Computed values

Crystal; Symmetry; Case; Method; Result
Zn3MgCd4Te8; I-4m2, no. 119; -; r2SCAN; me* 0.12 m₀
ordered W0.5Mo0.5Te2; C2/m, no. 12; two-dimensional (2D) nanosheet, 1 layer thick; LDA; hole eff. mass (directional harmonic avg.) 0.551 m₀
MoGeSi; I4mm, no. 107; -; PET-OMat-S (machine-learned potential); minimum optical phonon frequency ω_min at the Γ point (imaginary modes negative) 185.5 cm⁻¹
PtCu4; -; (001) film, about 13 Å thick ({110} on the underlying cubic axes); PBE; density of states within about 0.2 eV of the Fermi energy 0.414 states/eV per atom